{"compound": "yttrium scandium indium nitride (Y2ScInN4)", "space_group": "P2/m", "system": "(010) biaxial strain, ε∥ = -1.5%, ε⊥ = 0", "method": "MACE-MPA-0+D3(BJ) (machine-learned potential)", "min. optical phonon freq. at Γ (imag. as negative) [cm⁻¹]": 120.3}
{"compound": "Nb-Al compound NbAl5", "space_group": "R-3c", "method": "PET-OMat-S (machine-learned potential)", "remark": "without LO-TO splitting", "highest Γ-point phonon frequency [cm⁻¹]": 361}
{"compound": "manganese iron germanide (Mn5FeGe2)", "space_group": "Amm2", "method": "r2SCAN+rVV10", "calculated energy gap [eV]": 0.00}
{"compound": "cadmium mercury zinc sulfide (CdHgZn2S4)", "space_group": "P3m1", "system": "pressure: 6 GPa", "method": "PBE", "relative volume variation [%]": -8.243}